Relaxed structures from a DFT study of these cases:
- C on O's site with added F near the interface of amorphous SiO2 on amorphous InGaZnO4 (model 2)
- C on O's site near the interface of amorphous SiO2 on amorphous InGaZnO4 (model 2)

They can include metastable forms and reference structures, such as a clean host or a free molecule. Learned potentials proposed many of the starting structures, and made any amorphous part.

A periodic cell (CGa20In20O149Si35Zn20, charge +6), relaxed in r2SCAN:
245
Lattice="11 0 0 0 11 0 0 0 26.7144" pbc="T T T"
O 4.574 3.212 0.032
O 3.591 9.053 0.002
Zn 8.792 1.313 0.081
O 1.118 7.035 0.053
O 6.801 1.476 0.247
In 10.822 9.108 0.204
Zn 10.712 3.496 0.489
O 7.089 3.99 0.559
O 6.537 9.551 0.637
O 6.475 6.928 0.71
Ga 2.634 10.401 0.804
O 9.467 10.631 0.838
Zn 5.655 0.214 1.141
Zn 2.712 7.66 1.082
O 3.803 0.527 1.56
Zn 2.751 2.219 1.608
Zn 0.012 6.174 1.55
O 3.785 6.308 1.734
O 1.481 9.229 1.734
O 9.517 2.479 1.757
O 9.041 5.61 1.818
O 0.876 4.367 1.891
O 9.775 8.118 2.001
In 8.13 9.501 2.07
Zn 10.4 0.687 2.207
In 7.995 3.79 2.546
In 5.604 6.664 2.604
O 1.125 1.454 2.714
O 3.363 3.291 3.045
In 2.637 5.239 3.033
O 6.319 10.557 3.113
O 6.7 2.272 3.206
O 1.033 6.815 3.25
Ga 8.858 6.889 3.165
O 7.281 7.921 3.344
In 0.163 3.205 3.531
O 6.658 5.146 3.537
O 9.055 10.916 3.478
Ga 1.564 8.616 3.567
O 3.47 8.733 3.619
Zn 4.933 2.556 3.761
Ga 7.474 0.819 3.93
Ga 4.753 10.02 3.95
O 9.384 4.027 4.146
Zn 2.066 0.726 4.242
O 4.064 0.676 4.453
O 4.363 6.202 4.544
O 0.945 10.084 4.583
O 1.632 4.537 4.862
O 9.389 6.799 4.962
Ga 5.89 5.149 5.24
Zn 7.083 8.484 5.278
Zn 9.859 10.901 5.297
O 10.821 2.048 5.377
In 0.368 6.173 5.38
Ga 3.78 7.754 5.494
O 5.223 9.097 5.505
O 8.048 1.182 5.616
O 4.832 3.545 5.554
O 1.782 7.784 5.577
Ga 3.01 3.746 5.838
In 9.066 3.051 5.986
O 2.422 1.945 6.104
O 6.707 6.731 6.15
O 8.515 9.501 6.154
O 7.343 4.301 6.324
Ga 8.445 5.923 6.44
Ga 1.196 9.482 6.435
In 4.206 0.707 6.543
O 10.129 4.918 6.762
Ga 0.747 1.617 6.918
O 2.943 9.966 6.866
O 0.053 10.938 6.953
O 3.905 7.088 7.26
Zn 7.841 0.283 7.408
Zn 6.591 2.875 7.476
O 5.977 0.942 7.62
O 3.052 4.329 7.587
Ga 9.245 8.701 7.625
O 0.089 8.446 7.651
Zn 5.74 7.151 7.881
O 8.538 2.214 7.977
O 8.727 6.956 8.04
Ga 2.971 5.987 8.386
O 0.776 2.655 8.549
O 3.55 1.038 8.57
Zn 10.835 4.606 8.586
Zn 2.797 2.82 8.709
O 1.144 6.059 8.721
In 3.592 9.892 8.835
O 8.465 9.875 8.853
O 6.444 5.691 8.962
Ga 0.808 7.78 9.236
O 5.314 8.636 9.261
O 6.387 3.026 9.454
Ga 8.137 6.014 9.579
O 2.555 8.321 9.658
Ga 8.377 2.717 9.787
O 9.219 4.489 9.834
In 5.178 1.324 9.937
O 0.872 10.904 9.862
O 3.94 5.953 10.015
Ga 5.378 4.616 10.11
Zn 9.934 10.397 10.11
Ga 0.478 1.666 10.157
O 3.931 3.188 10.273
O 9.688 1.427 10.425
In 7.139 9.131 10.436
Ga 4.17 7.664 10.716
O 0.051 8.537 10.71
O 3.743 10.741 10.911
O 8.176 7.203 10.979
O 6.399 0.074 11.117
O 1.266 4.538 11.116
In 1.778 9.894 11.418
O 1.447 2.095 11.684
O 7.958 2.775 11.658
Ga 2.775 3.407 11.72
O 6.202 4.976 11.689
O 8.768 9.884 11.707
O 5.718 8.139 11.815
O 10.667 5.854 11.948
Zn 9.236 4.271 12.043
C 0.863 5.385 11.986
O 3.15 8.437 12.248
In 9.76 8.028 12.277
In 8.049 0.807 12.401
In 4.831 9.968 12.536
Zn 6.382 3.462 12.862
O 4.03 3.8 12.932
O 1.692 5.729 12.907
In 6.78 6.545 12.874
O 1.467 10.91 13.309
Zn 2.026 7.518 13.546
O 6.35 1.693 13.581
In 0.505 1.879 13.615
O 0.362 8.588 13.605
O 10.206 3.524 13.664
O 8.017 4.79 13.665
O 8.461 7.441 13.793
O 9.628 0.741 13.866
O 5.143 6.399 14.283
O 5.647 10.343 14.304
In 3.399 5.027 14.392
Si 1.036 9.822 14.453
O 2.006 2.894 14.631
Si 9.075 4.085 14.738
Si 5.659 0.876 14.843
O 4.112 1.312 15.115
O 8.699 9.586 15.107
O 2.307 9.192 15.204
O 2.449 6.646 15.287
Si 8.338 8.04 15.325
Si 9.585 10.898 15.291
O 8.194 2.937 15.432
O 0.141 10.549 15.556
Si 3.067 2.362 15.737
O 6.808 7.831 15.708
Si 5.424 7.074 15.771
O 9.799 4.952 15.893
O 3.977 3.755 16.049
O 6.518 1.132 16.194
Si 2.789 7.98 16.204
O 4.375 8.186 16.241
O 9.092 0.739 16.531
O 9.177 7.329 16.481
Si 7.927 1.842 16.6
O 5.315 5.845 16.793
O 2.319 1.903 17.05
Si 9.382 5.871 17.193
Si 4.721 4.474 17.368
O 2.128 7.986 17.64
O 5.93 3.619 17.924
O 8.083 5.172 17.887
O 8.136 2.492 18.047
O 0.361 0.749 18.345
O 10.483 6.114 18.328
Si 1.653 1.736 18.516
O 3.577 4.648 18.454
Si 7.417 3.841 18.563
O 1.173 3.148 19.144
Si 2.432 7.963 19.253
O 9.775 9.684 19.397
O 2.783 1.046 19.452
Si 10.665 0.04 19.628
O 3.584 6.923 19.648
O 2.956 9.405 19.709
Si 3.708 5.349 19.93
Si 10.785 6.495 19.888
O 1.078 7.458 19.948
O 7.372 3.864 20.164
O 9.706 1.089 20.422
Si 2.499 10.774 20.425
O 5.158 5.137 20.543
Si 1.164 3.908 20.581
O 0.024 5.064 20.631
O 9.627 7.366 20.622
O 0.904 10.697 20.634
O 2.575 4.668 20.84
Si 9.223 8.931 20.764
O 7.634 8.992 21.134
Si 6.395 4.474 21.309
O 0.995 2.763 21.725
O 3.221 10.996 21.837
Si 9.289 0.557 21.897
O 9.774 9.957 21.967
O 7.681 0.494 22.096
O 7.2 5.621 22.091
O 5.813 3.332 22.307
O 5.542 9.881 22.379
Si 7.141 9.967 22.352
O 9.983 1.521 22.992
Si 4.319 10.739 22.963
Si 0.418 2.254 23.127
O 9.385 4.884 23.376
Si 8.09 5.886 23.394
O 8.819 7.346 23.436
O 4.888 1.129 23.552
Si 5.249 2.691 23.654
O 7.725 9.631 23.86
O 1.329 1.228 24.04
O 3.852 3.391 24.208
O 0.41 3.516 24.152
O 3.663 9.88 24.195
O 0.683 6.062 24.329
Si 10.585 4.862 24.421
Si 8.804 8.586 24.458
O 7.225 5.656 24.72
O 6.347 2.908 24.844
O 2.947 7.364 24.86
O 10.235 9.073 24.99
O 5.473 8.203 25.227
Si 3.915 8.629 25.151
Si 1.83 6.337 25.41
Si 1.059 1.309 25.625
Si 3.318 3.541 25.708
O 2.561 4.955 25.926
O 8.092 8.034 25.895
O 10.036 4.884 25.992
O 10.617 1.852 26.124
O 2.232 2.37 26.29
Si 6.193 2.921 26.444
Si 6.544 8.217 26.423
O 1.307 10.881 26.376
In 8.08 5.699 26.534

A periodic cell (CGa20In20O149Si35Zn20, charge +6), relaxed in r2SCAN:
245
Lattice="11 0 0 0 11 0 0 0 26.7144" pbc="T T T"
O 1.106 7.089 0.045
Zn 8.744 1.446 0.064
O 4.511 3.281 0.095
In 10.704 9.251 0.203
O 6.743 1.577 0.329
Zn 10.743 3.554 0.529
O 6.537 6.987 0.626
O 7.019 4.1 0.652
O 6.503 9.602 0.683
Ga 2.584 10.492 0.742
O 9.399 10.786 0.874
Zn 2.7 7.762 1.019
Zn 5.646 0.283 1.189
Zn 0.053 6.214 1.544
O 3.778 0.524 1.59
O 9.396 2.602 1.631
O 3.832 6.428 1.61
Zn 2.797 2.23 1.651
O 1.429 9.32 1.655
O 9.09 5.707 1.831
O 0.973 4.46 1.876
O 9.735 8.307 2.002
In 8.062 9.728 2.163
Zn 10.216 0.915 2.298
In 5.671 6.771 2.474
O 1.072 1.488 2.639
In 8.076 3.859 2.673
O 3.42 3.377 3.022
In 2.792 5.36 2.996
Ga 8.858 7.053 3.112
O 1.113 6.947 3.235
O 6.239 10.824 3.187
O 7.254 8.062 3.315
Ga 1.51 8.78 3.45
O 6.747 5.305 3.533
O 8.907 0.063 3.583
O 6.751 2.516 3.625
In 0.574 3.321 3.62
O 3.38 8.924 3.584
Zn 4.891 2.657 3.949
Ga 4.611 10.28 3.852
O 9.695 3.959 4.138
Zn 1.774 0.78 4.35
O 4.418 6.45 4.309
Ga 7.398 1.008 4.405
O 3.744 0.829 4.481
O 0.807 10.024 4.653
O 1.858 4.699 4.872
O 9.453 6.893 4.868
Ga 5.806 5.435 5.132
Zn 6.983 8.579 5.228
In 0.505 6.361 5.262
Zn 10.01 10.842 5.292
O 0.601 2.059 5.449
Ga 3.824 7.918 5.381
O 5.157 9.303 5.423
O 1.936 7.856 5.747
O 8.764 1.302 5.77
O 4.857 3.944 5.761
O 6.854 6.717 6.04
O 6.262 1.135 6.111
In 9.631 3.157 6.051
Ga 3.011 4.017 6.224
O 8.411 9.523 6.209
Ga 8.604 5.93 6.342
In 4.294 0.609 6.519
O 7.851 4.226 6.556
Ga 1.255 9.47 6.573
O 10.418 5.252 6.663
O 2.856 2.287 6.93
O 4.293 6.935 6.961
Zn 6.441 3.005 7.1
O 2.92 10.13 7.076
O 0.124 10.902 7.073
Zn 7.829 0.244 7.178
Ga 0.975 1.557 7.338
O 10.996 8.263 7.606
Ga 9.177 8.637 7.628
O 2.334 4.995 7.673
Zn 6.032 7.11 7.822
O 10.607 2.885 8.015
O 8.628 6.887 8.077
Zn 0.399 4.734 8.241
Ga 3.159 6.527 8.293
O 7.812 1.74 8.462
O 4.719 0.609 8.626
O 5.438 3.122 8.837
Zn 3.478 2.284 8.923
O 5.671 8.682 8.883
O 8.481 9.746 8.927
O 2.464 8.109 8.97
In 3.859 9.722 8.952
O 1.739 1.337 9.083
O 6.382 5.697 9.138
Ga 0.71 7.727 9.229
Ga 9.169 2.615 9.33
Ga 8.132 5.821 9.562
In 6.248 1.387 9.849
O 0.805 5.946 9.77
Ga 5.078 4.565 9.976
O 3.811 6.094 10.036
O 9.09 4.34 10.111
Zn 9.742 10.579 10.077
O 10.083 1.391 10.34
O 3.385 3.607 10.364
In 7.057 8.903 10.363
O 0.127 8.965 10.519
Ga 0.868 1.878 10.557
Ga 2.067 4.815 10.792
O 3.459 10.372 10.917
O 8.197 7.041 11.073
O 6.227 10.694 11.21
O 7.601 2.101 11.318
O 0.735 3.586 11.254
O 5.806 4.68 11.688
Ga 3.958 6.919 11.695
O 8.649 9.797 11.686
In 1.671 9.89 11.743
Zn 10.029 4.266 11.879
O 5.619 7.812 11.87
O 1.095 0.845 12.043
In 9.824 8.189 12.002
O 2.611 5.695 12.419
O 3.053 8.317 12.542
In 4.747 9.762 12.455
Zn 6.687 3.257 12.598
In 6.834 6.212 12.649
O 10.508 6.219 12.639
In 7.729 0.456 12.657
O 0.543 8.975 13.346
O 7.93 4.605 13.598
O 6.267 1.746 13.688
O 10.14 3.406 13.736
Zn 1.887 7.273 13.739
In 0.395 1.742 13.775
O 4.95 5.916 13.937
C 10.379 6.553 13.902
O 9.442 0.377 14.007
O 9.246 7.275 14.085
O 5.744 10.332 14.117
In 3.225 4.72 14.206
O 2.225 2.91 14.422
O 1.403 0.224 14.67
Si 8.915 3.919 14.744
O 0.232 6.424 14.748
O 6.885 7.183 14.719
Si 5.623 0.785 14.846
Si 0.933 9.724 14.833
O 4.075 1.117 15.177
O 8.15 9.377 15.187
Si 5.428 6.676 15.308
O 2.677 6.341 15.394
Si 8.244 7.805 15.374
O 2.154 8.816 15.359
Si 9.32 10.499 15.393
O 8.211 2.687 15.469
Si 3.09 2.27 15.687
O 10.612 9.578 15.728
O 4.609 7.978 15.77
O 9.424 4.926 15.908
O 4.051 3.622 16.003
O 6.478 0.93 16.212
Si 3.045 7.724 16.184
O 5.592 5.62 16.496
O 9.012 0.45 16.623
Si 7.89 1.606 16.648
O 8.557 7.176 16.778
O 2.162 1.982 16.921
Si 4.803 4.423 17.27
Si 9.132 5.725 17.327
O 2.787 7.814 17.718
O 5.849 3.475 17.997
O 8.037 2.252 18.097
O 8.018 4.921 18.142
O 0.349 0.701 18.248
O 3.714 4.958 18.303
O 10.371 6.092 18.263
Si 1.613 1.717 18.422
Si 7.324 3.565 18.702
O 1.137 3.115 19.071
O 2.796 1.027 19.29
Si 2.615 7.943 19.33
O 9.788 9.676 19.354
Si 10.69 0.018 19.571
O 1.095 7.539 19.642
Si 10.843 6.533 19.781
O 3.066 9.416 19.753
Si 3.824 5.327 19.912
O 3.587 6.902 20.058
O 7.336 3.539 20.299
O 9.768 1.101 20.355
O 5.298 5.049 20.428
Si 2.555 10.818 20.366
Si 1.239 3.88 20.505
O 0.215 5.141 20.534
O 0.96 10.697 20.545
O 9.725 7.384 20.598
O 2.741 4.446 20.697
Si 9.263 8.938 20.741
O 7.672 8.996 21.094
Si 6.425 4.382 21.356
O 0.999 2.783 21.672
O 3.273 0.152 21.761
Si 9.325 0.592 21.834
O 9.819 9.992 21.914
O 7.713 0.526 21.982
O 7.259 5.56 22.057
O 5.558 9.962 22.279
Si 7.158 10.013 22.277
O 5.735 3.367 22.396
O 9.992 1.573 22.928
Si 4.334 10.792 22.91
Si 0.427 2.305 23.092
O 9.429 4.948 23.349
Si 8.121 5.923 23.37
O 8.801 7.409 23.383
O 4.905 1.132 23.613
Si 5.208 2.707 23.745
O 7.738 9.705 23.784
O 1.319 1.283 24.019
O 0.442 3.58 24.095
O 3.64 9.861 24.059
O 3.797 3.383 24.259
O 0.694 6.127 24.316
Si 10.613 4.914 24.412
Si 8.808 8.659 24.407
O 7.271 5.701 24.705
O 6.297 2.979 24.929
O 2.976 7.385 24.869
O 10.236 9.152 24.948
Si 3.913 8.686 25.107
O 5.485 8.315 25.213
Si 1.825 6.393 25.418
Si 1.014 1.381 25.604
Si 3.265 3.58 25.753
O 8.102 8.155 25.844
O 2.519 4.997 25.934
O 10.057 4.92 25.979
O 10.582 1.952 26.071
O 2.192 2.404 26.312
O 1.246 10.942 26.327
Si 6.573 8.319 26.398
Si 6.14 3.02 26.537
In 8.101 5.707 26.537
O 3.557 9.166 26.642

A periodic cell (CGa20In20O149Si35Zn20, charge +6), relaxed in r2SCAN:
245
Lattice="11 0 0 0 11 0 0 0 26.7144" pbc="T T T"
O 4.619 3.254 0.033
O 3.633 9.074 0.032
Zn 8.819 1.325 0.094
O 1.164 7.082 0.051
O 6.825 1.488 0.226
In 10.892 9.16 0.225
Zn 10.73 3.509 0.529
O 7.137 4.005 0.531
O 6.523 6.947 0.707
O 6.586 9.576 0.665
Ga 2.695 10.45 0.81
O 9.506 10.649 0.868
Zn 2.738 7.68 1.141
Zn 5.695 0.253 1.178
Zn 0.08 6.182 1.542
O 3.83 0.605 1.578
Zn 2.72 2.293 1.664
O 9.498 2.496 1.745
O 1.519 9.309 1.735
O 3.836 6.318 1.754
O 0.897 4.365 1.933
O 9.088 5.637 1.863
O 9.855 8.164 2.079
In 8.18 9.493 2.096
Zn 10.403 0.743 2.239
In 7.995 3.798 2.54
In 5.668 6.649 2.584
O 1.106 1.534 2.761
O 6.669 2.253 3.131
In 2.659 5.324 3.121
O 1.154 6.872 3.123
O 6.333 10.532 3.137
O 3.317 3.337 3.154
Ga 9.013 6.907 3.243
O 7.37 7.875 3.368
O 6.595 5.076 3.534
Ga 1.554 8.64 3.549
O 9.053 10.955 3.502
In 0.168 3.302 3.619
O 3.473 8.767 3.632
Zn 4.938 2.597 3.752
Ga 7.455 0.838 3.919
Ga 4.751 10.052 3.971
Zn 2.077 0.761 4.23
O 9.321 4.005 4.183
O 4.067 0.706 4.47
O 4.359 6.197 4.558
O 0.941 10.124 4.559
O 1.612 4.635 4.998
O 9.511 6.769 5.064
Ga 5.877 5.144 5.247
Zn 7.069 8.503 5.242
Zn 9.842 10.953 5.311
O 10.782 2.081 5.426
Ga 3.784 7.78 5.448
O 5.222 9.108 5.516
O 7.96 1.221 5.62
O 4.84 3.517 5.595
O 1.798 7.833 5.557
Ga 3.01 3.742 5.86
In 0.44 6.217 5.878
In 9.01 3.049 6.029
O 2.388 1.958 6.1
O 6.724 6.747 6.126
O 8.453 9.556 6.152
O 7.3 4.319 6.356
Ga 1.187 9.535 6.381
Ga 8.431 5.919 6.455
In 4.153 0.769 6.566
Ga 0.732 1.635 6.944
O 10.036 4.849 6.915
O 2.913 10.029 6.878
O 0.036 10.956 6.963
O 3.925 7.109 7.209
Zn 7.753 0.279 7.38
Zn 6.483 2.872 7.444
O 0.012 8.447 7.507
O 3.153 4.272 7.637
Ga 9.176 8.729 7.604
O 5.905 0.919 7.659
Zn 5.747 7.19 7.825
O 8.433 2.189 8.007
O 8.698 6.979 8.062
O 1.135 6.146 8.213
Ga 3.001 5.98 8.286
O 3.492 1.079 8.643
O 0.763 2.639 8.571
Zn 10.793 4.574 8.712
In 3.591 9.917 8.825
Zn 2.746 2.877 8.863
O 8.412 9.893 8.852
O 6.372 5.748 8.977
Ga 0.779 7.77 9.06
O 5.276 8.637 9.235
O 6.255 3.062 9.417
Ga 8.067 6.028 9.573
O 2.492 8.331 9.567
Ga 8.271 2.713 9.789
O 9.065 4.487 9.919
In 5.113 1.35 9.988
O 3.855 5.944 9.964
O 0.774 10.938 9.955
Ga 5.311 4.634 10.098
Zn 9.85 10.499 10.085
Ga 0.461 1.722 10.217
In 7.071 9.156 10.416
O 9.659 1.52 10.477
O 3.856 3.219 10.457
O 0.844 4.683 10.472
O 10.999 8.402 10.584
Ga 4.135 7.64 10.663
O 3.658 10.644 10.948
O 8.111 7.206 10.993
O 6.316 0.065 11.13
In 1.701 9.72 11.339
O 7.779 2.719 11.642
C 0.715 5.266 11.58
O 1.353 2.351 11.733
O 6.101 4.984 11.697
O 8.732 9.887 11.668
O 5.664 8.136 11.78
Ga 2.8 3.489 11.977
Zn 9.114 4.2 12.029
O 10.651 5.825 12.005
In 9.704 8.026 12.211
O 3.055 8.238 12.181
In 7.963 0.78 12.425
O 1.797 5.25 12.368
In 4.738 9.894 12.57
In 6.811 6.556 12.794
Zn 6.261 3.424 12.862
O 4.154 3.73 13.151
O 1.33 10.806 13.183
Zn 1.885 7.12 13.296
O 0.384 8.401 13.485
O 6.318 1.639 13.625
In 0.421 1.804 13.59
O 10.108 3.442 13.626
O 7.995 4.811 13.643
O 9.573 0.659 13.842
O 8.393 7.533 13.804
O 5.29 6.504 14.281
Si 0.998 9.686 14.326
O 5.657 10.257 14.297
O 2.005 2.677 14.555
In 3.732 5.076 14.565
Si 9.03 4.065 14.712
Si 5.677 0.781 14.882
O 2.453 6.6 15.101
O 2.314 9.162 15.069
O 4.132 1.186 15.2
O 8.549 9.62 15.24
Si 9.558 10.852 15.287
O 8.099 2.965 15.427
Si 8.334 8.037 15.374
O 0.077 10.337 15.46
Si 3.026 2.231 15.719
Si 5.46 7.095 15.815
O 9.811 4.9 15.857
O 6.889 7.717 15.989
O 3.917 3.624 16.096
Si 2.773 7.954 16.052
O 6.593 1.024 16.204
O 4.358 8.187 16.172
O 9.321 7.311 16.401
O 9.213 0.832 16.479
Si 7.958 1.837 16.589
O 5.059 5.771 16.665
O 2.254 1.841 17.04
Si 9.421 5.852 17.142
Si 4.669 4.374 17.387
O 2.103 7.886 17.487
O 5.976 3.634 17.849
O 8.082 5.198 17.816
O 8.162 2.503 18.035
O 10.487 6.055 18.312
O 0.345 0.723 18.362
Si 1.638 1.705 18.527
Si 7.445 3.867 18.525
O 3.599 4.505 18.535
Si 2.418 7.92 19.108
O 1.19 3.127 19.16
O 2.779 1.014 19.449
O 9.747 9.673 19.411
O 3.57 6.874 19.501
O 2.944 9.372 19.534
Si 10.671 0.003 19.647
Si 3.714 5.338 19.946
Si 10.793 6.472 19.864
O 1.083 7.441 19.852
O 7.358 3.926 20.12
Si 2.516 10.694 20.365
O 9.757 1.075 20.459
Si 1.178 3.899 20.593
O 0.037 5.055 20.625
O 5.165 5.22 20.581
O 9.652 7.35 20.616
O 0.927 10.604 20.609
Si 9.237 8.911 20.789
O 2.575 4.688 20.868
O 7.657 8.967 21.183
Si 6.414 4.524 21.308
O 1.012 2.761 21.739
O 3.257 10.843 21.775
Si 9.33 0.543 21.93
O 9.809 9.938 21.984
O 7.72 0.485 22.112
O 7.258 5.638 22.095
O 5.827 3.375 22.292
O 5.586 9.87 22.432
Si 7.18 9.963 22.393
Si 4.332 10.727 22.947
O 10.023 1.508 23.024
Si 0.447 2.265 23.152
O 4.849 1.169 23.447
O 9.434 4.907 23.394
Si 8.137 5.904 23.41
O 8.864 7.367 23.454
Si 5.248 2.713 23.628
O 7.781 9.652 23.897
O 1.379 1.257 24.058
O 3.868 3.419 24.215
O 0.443 3.534 24.165
O 3.697 9.923 24.226
O 0.734 6.084 24.338
Si 10.633 4.888 24.442
Si 8.861 8.602 24.486
O 7.273 5.672 24.734
O 6.354 2.893 24.818
O 2.997 7.4 24.862
O 10.291 9.087 25.015
O 5.519 8.249 25.243
Si 3.957 8.666 25.178
Si 1.879 6.379 25.42
Si 1.105 1.349 25.645
Si 3.355 3.579 25.724
O 2.606 4.997 25.94
O 8.144 8.054 25.919
O 10.089 4.915 26.017
O 10.657 1.874 26.142
O 2.264 2.417 26.316
Si 6.227 2.936 26.423
Si 6.592 8.25 26.438
O 1.366 10.918 26.377
In 8.134 5.727 26.553

A periodic cell (CGa20In20O149Si35Zn20, charge +6), relaxed in HSE06:
245
Lattice="11 0 0 0 11 0 0 0 26.7144" pbc="T T T"
Zn 8.746 1.283 0.014
O 1.126 6.987 0.02
O 6.742 1.451 0.237
In 10.792 9.092 0.179
Zn 10.678 3.463 0.494
O 7.035 3.966 0.571
O 6.484 6.905 0.7
O 6.502 9.506 0.653
Ga 2.612 10.359 0.738
O 9.431 10.598 0.773
Zn 2.707 7.621 1.03
Zn 5.627 0.179 1.145
O 3.756 0.483 1.526
Zn 2.774 2.213 1.534
Zn 0.001 6.149 1.535
O 9.402 2.445 1.645
O 1.468 9.197 1.696
O 9.03 5.577 1.804
O 3.795 6.319 1.753
O 0.871 4.348 1.896
O 9.76 8.073 1.958
In 8.129 9.471 2.031
Zn 10.312 0.726 2.137
O 1.062 1.453 2.642
In 7.995 3.754 2.553
In 5.62 6.663 2.591
O 3.366 3.279 2.971
In 2.668 5.22 3.021
Ga 8.827 6.854 3.146
O 6.288 10.59 3.14
O 1.043 6.78 3.249
O 6.704 2.291 3.332
O 7.282 7.933 3.329
O 9.029 10.852 3.398
O 6.737 5.198 3.525
Ga 1.552 8.566 3.531
In 0.277 3.217 3.576
O 3.432 8.762 3.631
Zn 4.895 2.554 3.8
Zn 2.029 0.52 3.988
Ga 7.51 0.81 3.954
Ga 4.727 10.037 3.951
O 9.44 3.943 4.096
O 3.915 0.656 4.418
O 4.43 6.26 4.518
O 0.885 10.008 4.549
O 1.74 4.591 4.894
O 9.406 6.75 4.928
Ga 5.949 5.183 5.217
Zn 9.897 10.782 5.23
Zn 7.061 8.484 5.27
O 0.026 2.242 5.445
In 0.39 6.17 5.364
O 8.385 1.138 5.526
O 4.844 3.651 5.508
Ga 3.788 7.751 5.493
O 5.197 9.113 5.501
O 1.786 7.781 5.603
Ga 3.072 3.832 5.95
In 9.149 3.062 5.982
O 8.528 9.461 6.149
O 6.73 6.739 6.168
O 7.413 4.314 6.294
Ga 8.478 5.926 6.436
In 4.193 0.663 6.51
O 2.586 2.069 6.453
Ga 1.212 9.476 6.45
O 10.181 4.952 6.767
Ga 0.83 1.63 6.946
O 0.108 10.969 6.878
O 6.092 1.053 6.99
O 2.916 10.012 6.952
Zn 7.872 0.314 7.305
O 3.912 7.122 7.279
Zn 6.575 2.882 7.438
Ga 9.233 8.702 7.65
O 3.18 4.382 7.695
O 0.085 8.505 7.705
Zn 5.744 7.123 7.898
O 8.514 2.232 7.957
O 8.733 6.952 8.049
Ga 2.993 6.033 8.439
O 0.841 2.658 8.599
Zn 2.91 2.725 8.641
Zn 10.879 4.622 8.6
O 3.892 0.977 8.658
O 1.168 6.11 8.756
In 3.664 9.912 8.889
O 8.445 9.886 8.855
O 6.448 5.664 8.987
Ga 0.83 7.829 9.267
O 5.336 8.64 9.308
O 6.338 2.959 9.463
Ga 8.141 6.017 9.583
O 2.583 8.373 9.701
Ga 8.354 2.708 9.765
O 9.209 4.484 9.835
O 0.884 10.933 9.899
Ga 5.374 4.605 10.132
O 3.96 5.98 10.063
Zn 9.928 10.429 10.1
Ga 0.475 1.694 10.181
In 5.105 1.397 10.306
O 3.886 3.197 10.338
O 9.683 1.441 10.392
In 7.131 9.155 10.463
Ga 4.166 7.68 10.765
O 0.078 8.552 10.761
O 8.154 7.218 10.98
O 1.189 4.579 11.129
O 3.738 10.766 11.062
O 6.393 0.057 11.219
In 1.778 9.916 11.447
O 1.402 2.135 11.726
O 7.965 2.749 11.654
Ga 2.689 3.483 11.744
O 6.183 4.958 11.724
O 8.771 9.897 11.702
O 5.706 8.147 11.857
Zn 9.251 4.249 12.024
C 0.801 5.423 12.002
O 10.609 5.886 11.973
In 9.731 8.05 12.286
O 3.131 8.437 12.296
In 8.045 0.799 12.433
In 4.795 9.906 12.655
Zn 6.498 3.489 12.924
O 1.635 5.756 12.906
In 6.777 6.548 12.865
O 3.929 3.865 12.959
O 1.381 10.891 13.324
O 6.344 1.714 13.598
In 0.485 1.866 13.645
Zn 1.949 7.527 13.565
O 10.2 3.514 13.659
O 8.039 4.805 13.662
O 0.289 8.574 13.668
O 8.396 7.502 13.801
O 9.591 0.744 13.903
O 5.214 6.4 14.335
In 3.445 5.089 14.435
O 5.656 10.379 14.362
Si 0.968 9.819 14.482
O 1.95 2.852 14.683
Si 9.093 4.094 14.733
Si 5.655 0.915 14.87
O 4.113 1.358 15.12
O 2.259 9.222 15.22
O 8.633 9.616 15.158
O 2.473 6.687 15.284
Si 9.539 10.913 15.331
O 8.196 2.962 15.428
Si 8.331 8.056 15.353
O 0.087 10.546 15.591
Si 3.044 2.373 15.758
Si 5.426 7.108 15.814
O 9.821 4.955 15.882
O 6.853 7.773 15.863
O 3.924 3.788 16.077
O 4.392 8.282 16.144
O 6.503 1.194 16.219
Si 2.812 8.027 16.191
O 9.268 7.349 16.432
O 9.064 0.772 16.562
Si 7.917 1.89 16.614
O 5.125 5.932 16.858
O 2.36 1.89 17.091
Si 9.419 5.898 17.165
Si 4.666 4.499 17.399
O 2.202 7.989 17.643
O 5.952 3.708 17.86
O 8.099 5.242 17.858
O 8.139 2.566 18.044
O 0.38 0.744 18.347
O 10.517 6.117 18.302
Si 1.669 1.727 18.538
Si 7.42 3.921 18.535
O 3.572 4.574 18.537
O 1.18 3.137 19.156
Si 2.459 7.949 19.261
O 9.774 9.684 19.363
O 2.787 1.03 19.476
Si 10.674 0.026 19.616
O 3.586 6.889 19.665
O 2.983 9.384 19.73
Si 10.796 6.496 19.864
O 1.091 7.451 19.927
Si 3.683 5.323 19.988
O 7.35 3.934 20.13
O 9.715 1.077 20.4
Si 2.503 10.751 20.432
Si 1.136 3.903 20.585
O 0.003 5.063 20.603
O 5.114 5.121 20.633
O 9.636 7.369 20.582
O 0.908 10.661 20.618
Si 9.22 8.927 20.722
O 2.531 4.67 20.887
O 7.633 8.974 21.086
Si 6.389 4.465 21.323
O 0.942 2.759 21.717
O 3.218 10.981 21.843
Si 9.273 0.543 21.863
O 9.762 9.948 21.927
O 7.666 0.471 22.043
O 7.181 5.608 22.113
O 5.865 3.275 22.294
O 5.545 9.851 22.338
Si 7.142 9.943 22.307
Si 4.334 10.709 22.942
O 9.943 1.504 22.972
Si 0.373 2.237 23.113
O 9.36 4.862 23.384
Si 8.077 5.87 23.407
O 8.803 7.325 23.427
O 4.917 1.088 23.541
Si 5.272 2.65 23.635
O 7.73 9.617 23.814
O 1.291 1.204 24.001
O 0.375 3.487 24.146
O 3.865 3.35 24.159
O 3.681 9.841 24.164
O 0.666 6.029 24.306
Si 10.563 4.838 24.421
Si 8.789 8.57 24.439
O 7.221 5.651 24.736
O 6.345 2.888 24.841
O 2.938 7.33 24.813
O 10.225 9.034 24.97
Si 3.912 8.586 25.113
O 5.465 8.161 25.218
Si 1.823 6.305 25.37
Si 1.04 1.288 25.587
Si 3.308 3.509 25.646
O 2.566 4.926 25.864
O 8.073 8.045 25.875
O 10.022 4.866 25.99
O 10.613 1.826 26.105
O 2.224 2.344 26.229
O 1.29 10.857 26.327
Si 6.16 2.899 26.438
Si 6.535 8.19 26.412
In 8.059 5.647 26.545
O 4.54 3.187 26.707
O 3.573 9.014 26.669
